Q: What does DFT-PBEsol give for the band of the O-C stretch of CH3 bonded to O (mixed with the bend of OH bonded to Hf and Si; the lower in wavenumber of 2 such; one mode per cell) at the reacting site after the step O-Hf(OMe)3* + H2S → O-Hf(OMe)2(SH)* + MeOH (earlier: Hf(OMe)4 monomer binds at O-H and loses OMe as MeOH) on hydroxylated α-cristobalite SiO2(101) (single silanols, 4.9 OH/nm²) (computational cell 1.6 nm² in area) (remark: the product may have lower forms)?
A: The d_avg of the bonds involved in the stretching mode is 1.414 angstrom.